Calculated properties

[GGA-PBEsol] MgV₂O₂F₆ (C2), neutral native fluorine interstitial, 33-atom cell: net spin moment of the cell = 5 μB, largest spin moment on one atom = 0.766 μB
[LDA] epsilon-FeSi, silicon-site iridium, 6.25% Ir (remark: doubtful: the moment doesn't fit the electron count, so bands are partly filled on this k-mesh): net spin moment of the cell = 8.765 μB, largest spin moment on one atom = 1.508 μB
[LDA+U] ZnWO₄ (P2/c), zinc-site phosphorus, 1 in 8: net spin moment of the cell = 1 μB, largest spin moment on one atom = 0.548 μB
[PBEsol+SOC] Zr₂TiVS₈ (P3̄m1), neutral hydrogen in an interstitial position, 36-atom cell (remark: doubtful: the moment doesn't fit the electron count, so bands are partly filled on this k-mesh): net spin moment of the cell = 2.981 μB, largest spin moment on one atom = 1.234 μB, largest orbital moment on one atom, in size = 0.021 μB